Relaxed structures from a DFT study of an O vacancy near the interface of amorphous HfO2 on monolayer MoS2

They can include metastable forms and reference structures, such as a clean host or a free molecule. Learned potentials proposed many of the starting structures, and made any amorphous part.

A periodic cell (H8Hf46Mo16O95S32, charge +1, net moment 1 μB), relaxed in r2SCAN+rVV10:
197
Lattice="12.6898 0 0 0 10.9897 0 0 0 19.6023" pbc="T T T"
S 1.377 1.369 1.542
S 4.521 1.375 1.544
S 7.693 1.371 1.501
S 10.901 1.38 1.534
S 6.107 4.116 1.52
S 9.312 4.104 1.513
S 12.49 4.106 1.525
S 1.382 6.863 1.521
S 7.696 6.867 1.497
S 10.898 6.851 1.481
S 2.967 9.628 1.533
S 6.11 9.626 1.548
S 9.303 9.635 1.51
S 12.501 9.622 1.491
S 2.948 4.113 1.562
S 4.513 6.883 1.557
Mo 9.295 5.953 3.042
Mo 10.906 8.691 3.029
Mo 12.476 0.443 3.082
Mo 2.948 0.457 3.111
Mo 6.12 0.463 3.092
Mo 9.288 0.466 3.062
Mo 1.366 3.195 3.112
Mo 4.541 3.203 3.104
Mo 7.709 3.207 3.058
Mo 10.894 3.213 3.088
Mo 2.952 5.95 3.106
Mo 12.479 5.948 3.066
Mo 6.125 5.954 3.074
Mo 1.377 8.694 3.071
Mo 4.539 8.705 3.107
Mo 7.707 8.694 3.06
S 7.709 1.385 4.63
S 10.861 1.364 4.633
S 6.144 4.128 4.633
S 9.291 4.136 4.621
S 12.467 4.139 4.647
S 1.362 6.868 4.644
S 7.721 6.87 4.613
S 10.871 6.867 4.588
S 9.313 9.589 4.569
S 12.476 9.585 4.604
S 1.342 1.352 4.653
S 4.541 1.372 4.666
S 2.963 4.12 4.673
S 4.553 6.864 4.653
S 2.944 9.605 4.659
S 6.142 9.614 4.654
H 8.959 10.107 6.67
H 11.272 7.475 6.955
H 8.985 3.393 7.137
O 2.463 2.021 7.232
O 12.044 2.563 7.335
O 11.89 10.653 7.287
O 9.124 10.776 7.344
H 6.264 5.421 7.399
O 12.133 7.533 7.388
Hf 10.703 1.18 7.519
O 6.666 6.297 7.534
O 1.569 4.751 7.604
O 3.608 6.631 7.62
O 5.297 3.874 7.778
O 4.275 9.795 7.835
O 8.92 2.811 7.915
O 1.882 9.776 8.002
Hf 3.073 0.516 8.342
O 5.133 1.088 8.278
Hf 1.015 2.845 8.334
Hf 3.57 4.741 8.252
O 11.006 4.965 8.329
Hf 12.641 9.297 8.45
Hf 0.078 5.816 8.543
O 7.532 8.971 8.465
Hf 6.557 2.589 8.65
Hf 3.228 8.219 8.653
Hf 5.948 10.205 8.853
O 1.279 7.494 9.082
O 7.465 0.668 9.248
Hf 7.178 7.032 9.238
O 1.02 1.107 9.308
O 10.425 0.717 9.421
O 9.094 6.418 9.39
O 10.689 8.854 9.431
Hf 9.068 10.059 9.389
O 7.448 4.402 9.548
O 2.972 3.2 9.578
Hf 9.582 4.387 9.581
O 5.271 8.077 9.574
O 0.593 4.258 9.917
O 3.656 5.584 10.144
O 3.133 0.171 10.362
O 12.147 6.509 10.419
O 0.468 9.677 10.424
O 5.925 2.542 10.522
O 11.11 3.183 10.574
O 3.035 8.315 10.803
O 8.405 8.526 10.83
O 5.75 10.568 10.791
Hf 10.174 7.341 10.913
O 8.53 2.654 11.005
O 6.491 6.224 11.085
Hf 1.157 0.533 11.202
Hf 0.853 7.867 11.18
Hf 10.262 1.565 11.296
Hf 4.614 6.977 11.296
O 8.837 10.922 11.303
Hf 7.065 1.06 11.423
Hf 2.896 4.03 11.407
O 10.227 5.323 11.368
Hf 6.833 4.163 11.545
Hf 12.162 4.666 11.615
Hf 4.011 10.193 11.899
O 1.466 5.495 11.961
O 12.001 0.717 12.119
O 1.703 2.362 12.101
O 11.615 8.199 12.117
O 4.856 4.277 12.256
O 5.243 8.609 12.491
Hf 8.217 9.282 12.738
O 2.084 10.42 12.661
O 6.868 2.441 13.047
O 8.198 4.67 13.026
O 9.228 7.371 12.966
O 1.493 7.958 13.049
O 4.559 0.655 13.056
O 3.732 6.586 13.129
O 7.133 10.88 13.186
O 9.84 1.673 13.299
O 12.24 3.558 13.425
O 9.942 9.805 13.477
O 2.768 4.062 13.66
O 12.2 6.136 13.666
Hf 11.247 0.222 14.01
Hf 1.797 6.122 13.981
Hf 11.011 7.858 14.037
Hf 1.261 2.73 14.137
O 6.012 5.97 14.168
Hf 8.579 3.008 14.265
Hf 5.005 7.767 14.338
Hf 4.642 4.48 14.413
Hf 8.037 6.275 14.378
O 7.174 8.324 14.395
Hf 1.536 9.469 14.416
Hf 5.926 0.908 14.452
O 12.201 9.431 14.561
O 0.83 0.697 14.725
O 3.534 9.164 14.82
O 4.781 2.519 15.114
O 9.99 6.162 15.132
Hf 11.571 4.799 15.223
O 0.961 4.617 15.314
O 1.391 7.553 15.393
O 7.554 1.815 15.535
O 10.244 3.243 15.508
O 7.844 4.526 15.499
O 3.46 5.86 15.451
O 5.703 10.321 15.665
O 10.48 0.628 15.757
O 9.88 8.719 15.84
O 2.234 2.546 16.055
O 11.976 6.592 16.422
O 5.237 7.818 16.357
O 7.85 6.929 16.464
O 5.308 4.514 16.573
Hf 7.123 8.911 16.561
O 1.631 9.737 16.601
Hf 1.273 0.779 16.826
Hf 3.925 9.544 16.834
O 8.154 10.574 16.978
Hf 11.218 2.161 17.135
Hf 4.254 2.492 17.073
Hf 10.145 7.155 17.102
O 11.85 4.144 17.214
Hf 0.824 7.762 17.243
O 3.352 0.555 17.279
Hf 1.239 4.013 17.284
Hf 7.221 5.07 17.314
Hf 10.297 10.222 17.287
Hf 3.822 6.038 17.422
O 12.114 0.217 17.47
Hf 7.74 1.557 17.505
O 1.632 5.957 17.822
O 3.056 7.959 17.778
O 5.799 1.601 17.91
O 11.581 8.549 17.887
O 3.251 4.026 17.99
O 0.582 2.28 18.099
O 7.896 3.434 18.104
O 5.697 9.449 18.121
O 9.74 1.225 18.174
O 9.164 5.703 18.233
O 8.911 8.58 18.204
O 5.682 6.092 18.491
H 5.87 10.284 18.577
H 9.551 4.949 18.694
H 5.858 6.861 19.047
H 8.78 8.449 19.15

A periodic cell (H8Hf46Mo16O95S32, charge +2), relaxed in r2SCAN+rVV10:
197
Lattice="12.6898 0 0 0 10.9897 0 0 0 19.6023" pbc="T T T"
S 1.369 1.387 1.539
S 4.514 1.395 1.54
S 7.685 1.391 1.498
S 10.894 1.398 1.536
S 6.1 4.133 1.517
S 9.305 4.121 1.512
S 12.482 4.124 1.52
S 1.374 6.883 1.514
S 7.69 6.884 1.491
S 10.889 6.87 1.476
S 2.96 9.648 1.528
S 6.102 9.648 1.545
S 12.493 9.643 1.488
S 9.297 9.658 1.505
S 2.941 4.131 1.557
S 4.506 6.903 1.551
Mo 9.287 5.971 3.039
Mo 10.899 8.71 3.023
Mo 2.942 0.476 3.106
Mo 6.112 0.483 3.088
Mo 9.279 0.485 3.059
Mo 12.469 0.46 3.08
Mo 1.359 3.215 3.108
Mo 4.534 3.222 3.1
Mo 7.702 3.226 3.055
Mo 10.887 3.231 3.087
Mo 2.945 5.969 3.098
Mo 6.117 5.973 3.068
Mo 12.471 5.967 3.059
Mo 1.37 8.714 3.065
Mo 4.531 8.725 3.1
Mo 7.7 8.713 3.052
S 1.336 1.371 4.647
S 7.701 1.405 4.628
S 10.853 1.381 4.631
S 6.136 4.148 4.629
S 9.283 4.155 4.618
S 12.461 4.16 4.642
S 1.356 6.887 4.637
S 4.546 6.884 4.645
S 7.713 6.89 4.608
S 10.865 6.887 4.582
S 6.135 9.633 4.648
S 9.305 9.606 4.563
S 12.469 9.602 4.6
S 4.533 1.391 4.662
S 2.957 4.14 4.668
S 2.937 9.624 4.654
H 8.927 10.112 6.664
H 11.314 7.497 6.897
H 8.967 3.378 7.119
O 2.455 1.989 7.229
O 12.037 2.561 7.327
O 11.896 10.655 7.291
O 9.123 10.768 7.343
H 6.27 5.418 7.377
O 12.153 7.547 7.374
Hf 10.698 1.176 7.502
O 6.657 6.298 7.529
O 1.575 4.742 7.581
O 3.609 6.64 7.612
O 5.297 3.869 7.767
O 4.271 9.799 7.85
O 8.912 2.811 7.91
O 1.882 9.778 8.031
Hf 3.575 4.748 8.227
O 5.125 1.087 8.302
Hf 1.013 2.838 8.311
O 11.009 4.968 8.303
Hf 3.072 0.517 8.366
Hf 0.081 5.814 8.505
O 7.526 8.969 8.467
Hf 12.639 9.3 8.45
Hf 6.55 2.586 8.645
Hf 3.232 8.219 8.659
Hf 5.942 10.2 8.868
O 1.286 7.482 9.084
Hf 7.179 7.029 9.227
O 7.458 0.66 9.258
O 1.009 1.119 9.327
O 10.419 0.713 9.41
O 9.098 6.417 9.373
O 10.697 8.853 9.433
Hf 9.068 10.052 9.381
O 7.448 4.407 9.539
Hf 9.582 4.385 9.548
O 2.987 3.2 9.559
O 5.272 8.075 9.58
O 0.598 4.258 9.885
O 3.664 5.593 10.131
O 3.104 0.159 10.404
O 12.144 6.495 10.392
O 0.481 9.662 10.445
O 5.93 2.547 10.526
O 11.112 3.174 10.542
O 3.035 8.318 10.82
O 8.41 8.517 10.824
O 5.72 10.581 10.806
Hf 10.175 7.332 10.897
O 8.53 2.656 11
O 6.503 6.228 11.087
Hf 1.131 0.512 11.203
Hf 0.862 7.83 11.159
Hf 10.256 1.562 11.275
O 10.227 5.311 11.349
Hf 4.627 6.978 11.297
O 8.836 10.915 11.3
Hf 7.064 1.057 11.419
Hf 2.93 4.036 11.373
Hf 6.852 4.166 11.534
Hf 12.164 4.654 11.561
O 1.472 5.485 11.944
Hf 3.996 10.197 11.931
O 11.99 0.736 12.137
O 1.716 2.368 12.075
O 11.633 8.179 12.104
O 4.877 4.286 12.243
O 5.256 8.615 12.487
Hf 8.217 9.275 12.726
O 2.05 10.499 12.783
O 8.207 4.667 13.037
O 9.242 7.365 12.962
O 1.544 7.917 13.028
O 4.55 0.65 13.09
O 6.874 2.434 13.056
O 3.769 6.574 13.152
O 7.131 10.873 13.181
O 9.808 1.662 13.283
O 12.252 3.585 13.4
O 9.935 9.791 13.484
O 2.795 4.074 13.632
O 12.231 6.171 13.706
Hf 11.198 0.269 14.028
Hf 1.275 2.76 14.047
Hf 1.814 6.081 13.969
Hf 11.015 7.897 14.013
O 6.04 5.965 14.195
Hf 8.571 3.002 14.266
Hf 5.053 7.772 14.332
Hf 4.663 4.484 14.407
Hf 8.063 6.272 14.384
O 7.2 8.319 14.401
Hf 1.554 9.346 14.409
Hf 5.942 0.902 14.457
O 12.234 9.492 14.508
O 3.561 9.137 14.822
O 0.413 1.065 14.951
O 4.794 2.521 15.102
O 10.02 6.197 15.14
Hf 11.566 4.82 15.21
O 0.953 4.551 15.295
O 10.31 3.196 15.431
O 1.368 7.492 15.399
O 7.904 4.524 15.523
O 3.44 5.808 15.468
O 7.563 1.806 15.56
O 5.739 10.304 15.674
O 10.396 0.59 15.798
O 9.932 8.727 15.868
O 2.233 2.511 16.035
O 5.255 7.801 16.358
O 11.999 6.504 16.522
O 7.879 6.936 16.474
O 1.615 9.726 16.547
O 5.323 4.51 16.569
Hf 7.133 8.905 16.588
Hf 3.948 9.524 16.832
Hf 1.3 0.753 16.861
Hf 11.177 2.077 17.115
Hf 4.26 2.483 17.053
O 11.884 4.047 17.142
Hf 10.164 7.122 17.123
O 8.163 10.56 17.108
O 3.357 0.524 17.271
Hf 1.265 4.005 17.273
Hf 7.224 5.071 17.326
Hf 0.833 7.725 17.268
Hf 10.299 10.16 17.321
Hf 3.838 6.019 17.426
O 12.093 0.192 17.479
Hf 7.713 1.564 17.535
O 1.658 5.928 17.842
O 3.046 7.949 17.752
O 5.775 1.573 17.902
O 11.613 8.526 17.898
O 0.587 2.242 18.039
O 3.264 4 17.984
O 5.697 9.41 18.131
O 9.738 1.361 18.206
O 7.819 3.436 18.151
O 9.193 5.651 18.215
O 8.955 8.531 18.236
O 5.689 6.087 18.491
H 5.875 10.219 18.631
H 9.548 4.92 18.734
H 5.852 6.83 19.087
H 8.822 8.421 19.185

A periodic cell (H8Hf46Mo16O95S32), relaxed in r2SCAN+rVV10:
197
Lattice="12.6898 0 0 0 10.9897 0 0 0 19.6023" pbc="T T T"
S 12.681 9.729 1.357
S 1.472 1.481 1.522
S 4.63 1.496 1.528
S 7.794 1.463 1.475
S 11.007 1.481 1.511
S 3.071 4.232 1.541
S 6.217 4.205 1.516
S 9.427 4.173 1.479
S 12.592 4.212 1.507
S 7.79 6.95 1.48
S 1.479 6.967 1.494
S 4.615 6.999 1.54
S 10.968 6.979 1.483
S 3.086 9.745 1.5
S 9.41 9.717 1.469
S 6.219 9.752 1.511
Mo 12.567 0.461 3.03
Mo 9.389 0.552 3.026
Mo 7.837 3.301 3.045
Mo 9.353 5.986 3.027
Mo 12.575 6.056 3.036
Mo 1.48 8.816 3.029
Mo 7.773 8.781 3.024
Mo 11.134 8.903 2.981
Mo 3.057 0.568 3.076
Mo 6.221 0.56 3.072
Mo 1.487 3.331 3.091
Mo 4.644 3.313 3.094
Mo 10.996 3.312 3.076
Mo 6.219 6.049 3.058
Mo 3.051 6.059 3.083
Mo 4.663 8.831 3.079
S 10.953 7.023 4.518
S 9.427 9.658 4.514
S 1.421 1.448 4.587
S 10.956 1.443 4.621
S 4.64 1.478 4.642
S 7.826 1.471 4.608
S 6.255 4.224 4.619
S 9.403 4.207 4.633
S 12.57 4.252 4.621
S 1.456 6.985 4.603
S 4.652 6.982 4.627
S 7.815 6.968 4.584
S 3.054 9.721 4.621
S 6.255 9.724 4.638
S 12.645 9.685 4.644
S 3.076 4.241 4.668
H 8.923 10.11 6.605
H 11.517 7.443 6.672
H 8.91 3.358 7.106
O 2.42 1.948 7.252
H 6.267 5.41 7.317
O 11.878 10.646 7.344
O 9.101 10.719 7.337
Hf 10.665 1.163 7.437
O 12.005 2.55 7.396
O 12.191 7.497 7.374
O 1.54 4.71 7.613
O 6.616 6.284 7.553
O 3.582 6.622 7.586
O 5.281 3.835 7.757
O 8.864 2.814 7.915
O 4.245 9.746 7.886
O 1.863 9.722 8.066
Hf 3.557 4.731 8.172
O 5.091 1.051 8.312
Hf 1.002 2.803 8.332
Hf 3.04 0.465 8.367
O 11.017 4.918 8.373
Hf 0.066 5.797 8.52
O 7.487 8.944 8.486
Hf 12.618 9.259 8.45
Hf 6.52 2.561 8.639
Hf 3.22 8.156 8.697
Hf 5.914 10.177 8.879
O 1.274 7.432 9.136
Hf 7.143 7.01 9.24
O 7.427 0.637 9.257
O 10.354 0.726 9.377
O 1.005 1.089 9.351
O 9.066 6.376 9.382
O 10.67 8.827 9.441
Hf 9.048 10.036 9.358
O 2.998 3.18 9.53
Hf 9.541 4.349 9.568
O 7.403 4.383 9.554
O 5.232 8.016 9.617
O 0.678 4.223 9.992
O 3.581 5.611 10.08
O 3.083 0.11 10.407
O 12.1 6.466 10.399
O 5.901 2.519 10.529
O 0.449 9.624 10.454
O 11.106 3.161 10.565
O 8.383 8.494 10.826
O 5.702 10.553 10.821
Hf 10.136 7.31 10.9
O 3.011 8.271 10.881
O 8.512 2.636 10.992
O 6.496 6.212 11.105
Hf 1.105 0.463 11.218
Hf 0.831 7.788 11.192
Hf 10.234 1.534 11.255
Hf 2.767 4.05 11.295
Hf 4.593 6.873 11.343
O 8.81 10.89 11.293
Hf 7.044 1.038 11.418
O 10.182 5.287 11.374
Hf 6.792 4.148 11.534
Hf 12.113 4.648 11.596
Hf 3.967 10.127 11.919
O 1.407 5.558 11.964
O 11.953 0.697 12.13
O 1.673 2.337 12.077
O 11.589 8.143 12.118
O 4.795 4.388 12.175
O 5.253 8.567 12.475
Hf 8.17 9.251 12.727
O 2.026 10.46 12.787
O 6.814 2.419 13.048
O 8.154 4.638 13.037
O 9.196 7.342 12.969
O 4.505 0.564 13.116
O 1.478 7.919 13.073
O 3.715 6.59 13.218
O 7.109 10.866 13.191
O 9.771 1.644 13.272
O 12.218 3.562 13.412
O 9.89 9.77 13.484
O 2.727 4.08 13.591
O 12.175 6.147 13.731
Hf 11.156 0.245 14.025
Hf 1.756 6.085 14.006
Hf 10.96 7.876 14.032
Hf 1.246 2.744 14.053
O 5.989 5.964 14.186
Hf 8.521 2.97 14.271
Hf 5.03 7.795 14.346
Hf 4.593 4.498 14.386
Hf 8.016 6.245 14.387
O 7.173 8.3 14.415
Hf 1.504 9.354 14.441
Hf 5.891 0.868 14.466
O 12.179 9.468 14.517
O 3.508 9.116 14.849
O 0.427 0.996 14.916
O 4.734 2.515 15.05
Hf 11.512 4.8 15.241
O 9.973 6.177 15.155
O 0.899 4.533 15.31
O 10.263 3.174 15.436
O 1.31 7.49 15.436
O 7.857 4.498 15.513
O 3.353 5.741 15.497
O 7.516 1.776 15.562
O 5.691 10.248 15.671
O 10.371 0.584 15.791
O 9.888 8.697 15.87
O 2.182 2.506 16.029
O 5.201 7.753 16.364
O 5.281 4.487 16.531
O 7.833 6.896 16.476
O 11.95 6.483 16.555
Hf 7.096 8.859 16.624
O 1.567 9.709 16.583
Hf 1.263 0.738 16.863
Hf 3.912 9.507 16.861
Hf 4.213 2.496 17.016
O 8.124 10.531 17.045
Hf 11.121 2.056 17.145
Hf 10.116 7.11 17.148
O 3.322 0.515 17.233
O 11.828 4.028 17.16
Hf 1.215 3.998 17.291
Hf 7.193 5.03 17.332
Hf 0.784 7.715 17.312
Hf 10.25 10.15 17.334
Hf 3.796 6.005 17.44
O 12.052 0.18 17.46
Hf 7.655 1.508 17.553
O 3.001 7.928 17.759
O 5.717 1.587 17.857
O 1.61 5.914 17.857
O 11.552 8.524 17.897
O 0.534 2.224 18.026
O 3.217 3.986 17.973
O 7.838 3.385 18.094
O 5.661 9.343 18.133
O 9.691 1.265 18.201
O 9.138 5.634 18.217
O 8.879 8.523 18.231
O 5.647 5.999 18.483
H 9.484 4.975 18.838
H 5.846 9.919 18.892
H 8.76 8.441 19.189
H 5.759 6.535 19.282

A periodic cell (H8Hf46Mo16O95S32, charge +2), relaxed in r2SCAN+rVV10:
197
Lattice="12.6898 0 0 0 10.9897 0 0 0 19.6023" pbc="T T T"
S 4.449 1.23 1.544
S 7.623 1.23 1.519
S 2.874 3.969 1.542
S 6.044 3.978 1.517
S 9.242 3.975 1.519
S 12.42 3.973 1.52
S 1.305 6.737 1.522
S 4.445 6.744 1.542
S 7.638 6.744 1.516
S 10.829 6.732 1.497
S 2.889 9.492 1.546
S 9.227 9.495 1.548
S 12.423 9.491 1.517
S 1.297 1.219 1.557
S 10.827 1.24 1.551
S 6.037 9.479 1.576
Mo 2.876 0.319 3.121
Mo 6.045 0.329 3.102
Mo 9.213 0.334 3.086
Mo 12.406 0.309 3.106
Mo 1.297 3.057 3.104
Mo 4.468 3.065 3.093
Mo 7.638 3.07 3.065
Mo 10.827 3.082 3.09
Mo 2.881 5.808 3.09
Mo 6.056 5.816 3.072
Mo 9.229 5.822 3.055
Mo 12.41 5.815 3.068
Mo 1.303 8.56 3.087
Mo 4.459 8.559 3.115
Mo 7.636 8.555 3.089
Mo 10.835 8.558 3.059
S 10.793 1.246 4.645
S 7.63 1.256 4.646
S 6.067 3.989 4.629
S 9.223 4.002 4.624
S 12.406 4.006 4.641
S 1.298 6.725 4.644
S 4.478 6.714 4.646
S 7.649 6.724 4.626
S 10.81 6.727 4.609
S 9.238 9.457 4.603
S 12.408 9.455 4.631
S 1.277 1.226 4.668
S 4.466 1.244 4.669
S 2.893 3.985 4.659
S 2.873 9.466 4.673
S 6.058 9.477 4.667
H 8.936 10.13 6.676
H 11.303 7.542 6.957
H 8.999 3.424 7.121
O 2.433 2.05 7.23
O 12.042 2.602 7.328
O 11.921 10.694 7.298
O 9.14 10.797 7.342
H 6.258 5.478 7.379
O 12.158 7.596 7.403
Hf 10.715 1.204 7.497
O 6.64 6.363 7.519
O 1.571 4.808 7.6
O 3.586 6.718 7.594
O 5.292 3.943 7.753
O 4.267 9.855 7.839
O 8.928 2.858 7.91
O 1.887 9.84 8.043
Hf 3.573 4.828 8.231
O 5.13 1.144 8.268
Hf 1.01 2.902 8.323
O 11.048 5.013 8.345
Hf 3.071 0.576 8.36
Hf 0.102 5.891 8.547
O 7.534 9.023 8.468
Hf 12.653 9.354 8.493
Hf 6.551 2.648 8.606
Hf 3.233 8.278 8.674
Hf 5.942 10.253 8.849
O 1.287 7.562 9.121
O 7.458 0.715 9.241
Hf 7.185 7.087 9.213
O 1.013 1.192 9.34
O 10.428 0.756 9.406
O 9.107 6.476 9.382
O 10.7 8.909 9.447
Hf 9.069 10.106 9.391
O 7.454 4.468 9.504
O 3.006 3.285 9.559
Hf 9.588 4.442 9.567
O 5.271 8.142 9.573
O 0.666 4.33 9.954
O 3.62 5.71 10.114
O 3.108 0.223 10.39
O 12.154 6.563 10.425
O 5.928 2.61 10.477
O 0.493 9.736 10.474
O 11.139 3.238 10.551
O 3.044 8.396 10.847
O 8.422 8.59 10.849
O 5.712 10.63 10.783
Hf 10.183 7.399 10.911
O 8.54 2.727 10.986
O 6.506 6.294 11.046
Hf 1.153 0.597 11.222
Hf 0.876 7.905 11.227
O 8.828 0.001 11.299
Hf 10.258 1.623 11.255
Hf 4.639 7.041 11.304
Hf 7.042 1.114 11.38
Hf 2.863 4.152 11.359
O 10.24 5.374 11.366
Hf 6.82 4.239 11.487
Hf 12.168 4.72 11.59
Hf 3.984 10.241 11.915
O 1.434 5.637 11.994
O 11.991 0.804 12.117
O 1.715 2.467 12.09
O 11.636 8.25 12.118
O 4.846 4.394 12.186
O 5.244 8.673 12.525
Hf 8.235 9.372 12.753
O 2.067 10.573 12.78
O 4.519 0.737 13.035
O 6.824 2.518 12.99
O 8.194 4.748 12.961
O 9.252 7.442 12.979
O 3.725 6.661 13.11
O 1.511 8.073 13.118
O 7.099 10.946 13.153
O 9.844 1.756 13.263
O 12.278 3.691 13.459
O 9.952 9.906 13.488
O 2.794 4.199 13.643
O 12.247 6.281 13.815
Hf 11.266 0.379 14.017
Hf 1.806 6.22 14.023
Hf 11.009 7.988 14.034
Hf 1.305 2.856 14.091
Hf 8.529 3.052 14.139
O 6.063 6.066 14.067
Hf 5.886 0.973 14.415
Hf 4.682 4.595 14.37
Hf 8.08 6.332 14.357
Hf 4.979 7.805 14.357
O 7.21 8.38 14.441
Hf 1.529 9.56 14.496
O 12.201 9.589 14.561
O 0.552 1.021 14.846
O 3.529 9.21 14.883
O 4.773 2.623 15.09
O 10.075 6.269 15.192
O 10.247 3.401 15.347
Hf 11.642 4.904 15.279
O 7.907 4.561 15.399
O 1.02 4.706 15.364
O 3.549 6.057 15.419
O 7.528 1.843 15.456
O 1.284 7.64 15.482
O 10.363 0.779 15.749
O 5.696 10.438 15.706
O 9.999 8.71 15.836
O 2.179 2.628 16.012
O 5.469 4.695 16.418
O 5.285 7.864 16.388
O 7.883 6.856 16.491
Hf 7.177 8.857 16.555
O 8.231 10.516 16.637
O 1.617 9.909 16.66
O 12.018 6.347 16.854
Hf 3.993 9.703 16.855
Hf 1.254 0.965 16.983
Hf 4.253 2.576 17.047
Hf 10.566 2.337 17.091
O 12.045 3.683 17.129
O 3.453 0.663 17.233
Hf 7.388 4.928 17.245
Hf 10.217 7.194 17.156
Hf 10.363 10.292 17.247
Hf 7.653 1.33 17.4
Hf 1.384 4.092 17.396
Hf 4.009 6.196 17.396
Hf 0.927 7.815 17.358
O 12.007 0.701 17.532
O 8.579 3.165 17.602
O 3.127 8.108 17.802
O 11.681 8.681 17.83
O 3.445 4.214 17.861
O 1.819 6.047 17.886
O 5.912 2.073 17.954
O 5.851 9.723 18.073
O 8.946 8.666 18.17
O 9.522 0.901 18.276
O 9.206 5.685 18.262
O 1.432 2.369 18.388
O 5.889 5.974 18.47
H 9.63 5.073 18.877
H 5.857 9.499 19.016
H 8.829 8.673 19.132
H 6.117 6.436 19.285
